* the gas-phase ion-pair formation e⁻ + TiCl3(dmp) → TiCl3⁻ + dmp⁺ (rearranged) + e⁻, dmp: 3-dimethylaminopropyl: B2GP-PLYP-D3(BJ)//ωB97X-D3(BJ) (remark: not checked against measurements) thermochemical threshold energy at 0 K 5.91 eV
* hydroxylated anatase TiO2(001), with 4.7 terminal OH per nm², surface O atom (bonded to H and 2 Ti; 1.3 Å below the adsorbate-free surface's top heavy atom) beside intact adsorbed SiHCl3, coverage 0.78 per nm²: r2SCAN+rVV10 (remark: the real surface's full reconstruction is left out) bond length O-H 0.97 Å, shortest bond length O-Ti 1.90 Å, longest bond length O-Ti 2.14 Å
* bare, unpassivated (110) InP, C atom (in C2H5; bonded to 3 H and C) of the adsorbed product of the step ZnEt2 → ZnEt* + Et*, coverage 0.68 per nm²: r2SCAN ΔSCF on r2SCAN+rVV10 geometries (remark: not checked against measurements; the product may have lower forms) core-level C 1s binding-energy shift (relative to C bonded to 3 H and C in gaseous ZnEt2) -1.13 eV, initial-state part of the C 1s shift (relative to C bonded to 3 H and C in gaseous ZnEt2) 0.48 eV, final-state (screening) part of the C 1s shift (relative to C bonded to 3 H and C in gaseous ZnEt2) -1.61 eV
* bare, unpassivated (10-10) GaN, C atom (bonded to O and Mo, and to N of the surface) of intact adsorbed Mo(CO)6, coverage 1.01 per nm²: r2SCAN on r2SCAN+rVV10 geometries Bader charge of C (ground state) 1.06 e
* CaF2 (space group Fm-3m), La on Ca's site next to O on F's site, charge 0, C3v symmetry, atom: the defect's O, with 1 La, 3 Ca and 6 F as neighbours: r2SCAN meta-GGA single-atom (Einstein) wavenumber (stiffest axis, with all other atoms held) 503 cm-1, single-atom (Einstein) wavenumber (middle axis, with all other atoms held) 374 cm-1, single-atom (Einstein) wavenumber (softest axis, with all other atoms held) 374 cm-1
* HF2⁻-mediated Si–O bond scission in the SiO2 model cluster Si(OSiH3)F2-OSiH3 in water, 4 further explicit waters, etchant at 1 mol/L, associative path: ωB97M-V/SMD//B3LYP-D4 (remark: this method missed its lab check) Gibbs energy of the reactant complex relative to the separated reactants (25 °C) 26.5 kJ/mol, Gibbs energy of the first intermediate relative to the separated reactants (adduct, 25 °C) -0.1 kJ/mol, Gibbs energy of the second transition state relative to the separated reactants (Si-F forms and H transfer, 25 °C) 23.8 kJ/mol, Gibbs energy of the second intermediate relative to the separated reactants (adduct, 25 °C) -4.8 kJ/mol, Gibbs energy of the third intermediate relative to the separated reactants (adduct, 25 °C) -11.3 kJ/mol, Gibbs energy of the fourth transition state relative to the separated reactants (Si-O breaks, 25 °C) 6.0 kJ/mol
* a free-standing (100) film of 6 cation layers cut from α-PbO2-type (Pbcn) GeO2, indexed on a 4.3 × 5.3 × 4.8 Å cell, with 1 H2O taken up on each face per 25 Å² cell: LDA on r2SCAN+rVV10 geometries (remark: not checked against measurements) energy relative to the bulk rutile (P42/mnm) phase and free H2O at 0 K 194.0 meV per cation, energy of the crystal that it was cut from relative to the bulk rutile (P42/mnm) phase 91.3 meV per cation
* amorphous In-Ga mixed oxide with a molar In-to-Ga ratio of 2:1, O atom (bonded to 3 In; 3.89 Å from the defect) at interstitial H (charge -1; as a hydroxyl; nearest metals In at 2.8 Å, In at 2.8 Å, In at 3.0 Å, In at 3.0 Å and In at 3.2 Å): r2SCAN meta-GGA (remark: not checked against measurements; a learned potential made the glass; metals trap two of the electrons, and in HSE06 such forms are almost never as stable as charge +1; includes a lasting rearrangement of the glass; without the cell's charged background, about 0.2 eV higher per unit of positive charge; with the core hole its sign may differ) initial-state O 1s binding-energy shift (relative to its element's mean in the defect-free film) -0.41 eV, initial-state O 1s binding-energy shift (relative to the same atom without the defect) -0.12 eV
* amorphous Ta2O5, reaction Ta-O + HBr → Ta-Br + H-O of one molecule with one Ta-O bond, at one 1.89 Å bond picked for a low transition state, with the attacked Ta bonded to 5 O, and the leaving O to 2 Ta at an angle of 160° to the bond: r2SCAN+rVV10 (remark: this method missed its lab check on reaction energies; a learned potential made the glass; the search is unsure in glasses with a metal; the molecule splits at another bond first; the attacked bond doesn't fully break) reaction energy (from the free gas and the empty glass, negative if favourable) 0.16 eV
* a-InGaZnO4 model prepared by cooling at 270 K/ps, O atom (bonded to 1 In, 1 Ga and 1 Zn; to 2 Ga and 1 Zn without the defect; 3.00 Å from the defect) at an O vacancy with one H 2.7 Å away (charge -1; as H on metal; the missing O was bonded to 1 In, 1 Ga and 1 Zn; the metals nearest to the vacant site are In at 1.3 Å, Ga at 1.6 Å, Zn at 2.7 Å, In at 3.1 Å and Ga at 3.4 Å): r2SCAN meta-GGA (remark: such values missed their lab check; a learned potential made the glass; metals trap two of the electrons, and in HSE06 such forms are almost never as stable as charge +1) quadrupole coupling C_Q of ¹⁷O 3.72 MHz, field-gradient asymmetry η 0.44
* ferroelectric orthorhombic hafnia, In at the Hf position, net spin 1 μB at charge 0 and 0 μB at charge -1: HSE06 + one-dimensional multiphonon theory (remark: the same atoms are lower as another defect; from an extrapolated curve; near or past the s-wave limit, so it only shows fast capture; such values missed their lab check badly, and real capture can be far faster) direct multiphonon capture cross-section at 300 K (hole capture at charge -1) 9.6e-14 cm², direct multiphonon capture cross-section at 150 K (hole capture at charge -1) 1.5e-13 cm², direct multiphonon capture cross-section at 450 K (hole capture at charge -1) 7.4e-14 cm², direct multiphonon capture coefficient at 300 K (hole capture at charge -1) 6e-07 cm³/s, activation energy of the capture cross-section near 300 K (hole capture at charge -1) -0.02 eV
* quartz (silicon dioxide) (space group #154), defect pair of P at the Si position and a Si vacancy, net spin 0 μB at charge -1 and 1 μB at charge -2: HISS (remark: a lower electronic state was found; one charge is never the lowest (negative U); one vibration describes it poorly; from an extrapolated curve; such values missed their lab check) Huang Rhys factor (charge -2, from the geometry of charge -1) 240
* gas-phase abstraction Rh(MeCp)(chd) + OH → Rh(cyclo[C(CH2)CHCHCHCH])(chd) + H2O, chd: 1,3-cyclohexadiene: ωB97M-V//ωB97X-D3(BJ) (remark: this method missed its lab check on transition metals' reaction enthalpies) reaction enthalpy at 298 K -105.6 kJ/mol, Gibbs energy of reaction at 100 °C and 1 bar -108.4 kJ/mol, Gibbs energy of reaction at 200 °C and 1 bar -109.2 kJ/mol, Gibbs energy of reaction at 300 °C and 1 bar -110.1 kJ/mol, Gibbs energy of reaction at 400 °C and 1 bar -111.0 kJ/mol
* amorphous In-Zn mixed oxide with a molar In-to-Zn ratio of 5:1, hydroxyl's O at an O vacancy holding two H (charge +2): r2SCAN meta-GGA (remark: such values missed their lab check; a learned potential made the glass; some sites include a lasting rearrangement of the glass) size of the quadrupole coupling C_Q of ¹⁷O (mean over 7 sites) 5.24 MHz, size of the quadrupole coupling C_Q of ¹⁷O (lowest of 7 sites) 3.52 MHz, size of the quadrupole coupling C_Q of ¹⁷O (highest of 7 sites) 6.18 MHz, scatter (1σ) of the size of the quadrupole coupling C_Q of ¹⁷O (over 7 sites) 1.12 MHz
* TiN (titanium mononitride) (space group #225), vacancy-mediated Sb diffusion, on Ti's site, paired with a vacancy of Ti, rich limits set by the pure elements or spontaneous vacancies, ignoring other compounds: r2SCAN meta-GGA (remark: this method missed its lab check; diffusion in real samples may be far faster) activation energy of diffusion with equilibrium vacancies (Ti-rich) 5.60 eV, activation energy of diffusion with equilibrium vacancies (N-rich) 3.39 eV
* isolated Al adatom at the A-type step (square microfacet) of Zn(0001): transition-state theory on RPBE with r2SCAN+rVV10's prefactor (remark: the same calculation in r2SCAN+rVV10 missed its lab check on barriers; the adatom is metastable, as it's lower once it enters or rearranges the surface; only a scale, as the barrier is under 3 kT) rate per path of hopping along the step's foot (400 °C) 2.8e+11 s⁻¹
* Al3Ir (space group #194), Na3As-type structure, in shear on (0001) along [-12-10], other stresses relaxed: RPBE true shear stress (at 1.4% shear strain) 0.68 GPa, true shear stress (at 3.5% shear strain) 1.69 GPa, true shear stress (at 7% shear strain) 3.28 GPa, true shear stress (at 10.5% shear strain) 4.77 GPa, true shear stress (at 14% shear strain) 6.19 GPa, true shear stress (at 17.5% shear strain) 7.12 GPa
* amorphous In-Ga mixed oxide with a molar In-to-Ga ratio of 1:5, O atom (bonded to 3 Ga; 3.23 Å from the defect) at an O vacancy (charge +2; the missing O was bonded to 1 In and 2 Ga; nearest metals Ga at 1.9 Å, In at 2.2 Å, Ga at 2.3 Å, Ga at 3.2 Å and Ga at 3.3 Å): LAK on r2SCAN geometries (remark: such values missed their lab check; a learned potential made the glass) quadrupole coupling C_Q of ¹⁷O 4.27 MHz
* amorphous In-Ga mixed oxide with a molar In-to-Ga ratio of 3:1, O atom (bonded to 3 In; 3.72 Å from the defect) at interstitial H (charge -1; as H on metal; nearest metals In at 1.9 Å, In at 2.0 Å, Ga at 2.7 Å, In at 3.2 Å and In at 3.2 Å): r2SCAN meta-GGA (remark: not checked against measurements; a learned potential made the glass; usually not the lowest form at this charge; includes a lasting rearrangement of the glass; without the cell's charged background, about 0.2 eV higher per unit of positive charge; with the core hole its sign may differ) initial-state O 1s binding-energy shift (relative to its element's mean in the defect-free film) -0.44 eV, initial-state O 1s binding-energy shift (relative to the same atom without the defect) 0.00 eV
* SiH(CH3)3(ads) → Si(CH3)3(ads) + H(ads) on Mo(110) at a Br precoverage of 5.3 nm⁻², 1.12 nm² cell: harmonic transition-state theory on optB88-vdW//rev-vdW-DF2 (remark: the same calculation in rev-vdW-DF2 missed its lab check on clean surfaces' barriers; the layer rearranges into a higher form than its reference, and a lower one may exist; may be too fast, as any rise to the separated fragments isn't counted) log10 of the forward rate constant in s⁻¹ (200 °C) 9.2, log10 of the forward rate constant in s⁻¹ (300 °C) 9.6, log10 of the forward rate constant in s⁻¹ (400 °C) 9.9
* HfSiO4 (hafnium orthosilicate) (space group #141), defect pair of N at the O position and N at the O position, charge -1, spin 1/2, about C1 symmetry, nucleus: Hf with 7 O at 2.11 to 2.29 Å and 1 N at 2.14 Å, 2.14 Å from the atom with the most spin: HSE06 hybrid DFT (remark: this charge is never the stable one; the isotropic part lacks core polarization) isotropic ¹⁷⁷Hf hyperfine coupling a -21.5 MHz, axial ¹⁷⁷Hf hyperfine coupling b (A∥ = a + 2b) 1.09 MHz
* α-aluminum oxide, Ni at the Al position, charge -1, spin 1, about C3 symmetry, nucleus: Al with 6 O at 1.81 to 1.99 Å, 3.21 Å from the atom with the most spin, mean of 3 alike: r2SCAN on HSE06 geometries quadrupole coupling eQVzz/h of ²⁷Al -3.71 MHz, net spin on the atom (in its Voronoi cell) 0.001 electrons
* reaction Ru(CH2CHCHCH2)(PhEt)* → Ru(CH2CHCHCH2)* + PhEt* on Ru(0001) precovered with 10.1 H per nm², 1.59 nm² cell, PhEt: ethylbenzene: RPBE//rev-vdW-DF2 (remark: the search may have missed a lower arrangement of the layer; the clean surface was searched harder than the layer) energy of the transition state less that on the clean surface, both relative to the gas 0.41 eV
* ceria (CeO2) (space group Fm-3m), vanadium (V, which isn't a vacancy) on Ce's site: r2SCAN meta-GGA unpaired electrons (charge +2) 1, unpaired electrons (charge +1) 0.0, unpaired electrons (charge -1) 2, local moment on the V atom (charge +2, in its PAW sphere) -0.05 μB, local moment on the V atom (charge -1, in its PAW sphere) 1.82 μB